Simulation summary

When an O atom (of a hydroxyl; neighbours Ga at 1.86 Å (which has 4 O), In at 2.13 Å (5 O); H at 0.973 Å; 0.97 Å from the defect) at interstitial H (charge +1; as a hydroxyl; nearest metals Ga at 2.3 Å, Zn at 2.7 Å, In at 2.7 Å, Ga at 2.9 Å and In at 2.9 Å) in amorphous mixed oxide of indium, gallium and zinc in the atomic proportions 1:3:2 is calculated with r²SCAN with a full core hole (remark: such values missed their lab check; a learned potential made the glass), the shift of the onset of the O K-edge absorption (relative to the same atom without the defect) is 2.23 eV and the shift of the centroid of the O K-edge absorption (relative to the same atom without the defect) is 1.21 eV.
We ran DFT (PBEsol) on Pca2₁ Hf₀.₅Zr₀.₅O₂ with 6.25% Al on cation sites, compensated by vacancies on 1.56% of O sites ((111) film with εxx = εyy = +1% in the film plane, one quasirandom Hf₁₅Zr₁₅Al₂O₆₃ supercell, monodomain, index 1 for the long axis, index 3 for the polarization direction relative to fluorite) (remark: not checked against measurements) and found that its elastic constant C44 is 69 GPa, its elastic constant C55 is 52 GPa and its elastic constant C66 is 94 GPa.